First-principles data

3C-SiC [F-43m], interstitial H, 3C polytype, charge 0, spin 1/2, about Cs symmetry, nucleus: C with 4 Si at 1.88 to 1.89 Å, 3.56 Å from the atom with the most spin, mean of 3 alike / PBEsol on HSE06 geometries (remark: this charge is never the stable one; the cell is far too small for this state) / isotropic ¹³C hyperfine coupling a 22.8 MHz / axial ¹³C hyperfine coupling b (A∥ = a + 2b) 0.06 MHz / net spin on the atom (in its Voronoi cell) 0.004 electrons